ωB97M-V//r2SCAN+rVV10 run on amorphous HfO2 with 6.7 OH per nm², reaction Hf(NEtMe)4 → HfC12H32N4(H)* (in which the surface's O-H bond parts, with what it took from the surface in brackets; Hf(NEtMe)4 = tetrakis(ethylmethylamido)hafnium), 1.19 nm² cell (remark: r2SCAN+rVV10 missed its lab check on barriers; one patch of a glass that a learned potential made) finished: transition-state energy relative to the separated reactants = -1.65 eV
rev-vdW-DF2//r2SCAN+rVV10 run on W (110), bare, reaction HfCp2Me2 → Hf(C5H5)2Me* + Me* (HfCp2Me2 = bis(cyclopentadienyl)dimethylhafnium) at a full inhibitor layer of butanethiol (bound by BuSH → C4H9S* + ½ H2; 6.1 per nm²), surface cell area 1.48 nm² (remark: not checked against measurements; a surface atom is drawn up, over an unknown barrier; from a constrained structure, not a true saddle) finished: transition-state energy relative to the separated reactants = 8.12 eV, activation barrier from the adsorbed state = 8.52 eV
r2SCAN+rVV10 run on TiN (100), bare, reaction [C2H5S]* + Ru(EtCp)2 → EtCp* + [C2H5S]Ru(EtCp) (Ru(EtCp)2 = bis(ethylcyclopentadienyl)ruthenium) at a full inhibitor layer of diethyl sulfide (bound by Et2S → C2H5S* + C2H5*; 2.2 per nm²), surface cell area 1.78 nm² (remark: not checked against measurements; an unconfirmed saddle) finished: transition-state energy relative to the separated reactants = 0.78 eV, activation barrier from the adsorbed state = 1.61 eV